Computed values

Crystal & Space group & Theory & Calculated VBM–CBM gap [eV] \\
\hline
BeHgGe₂As₄ & I4̄ & HSE06 hybrid DFT & 0.9 \\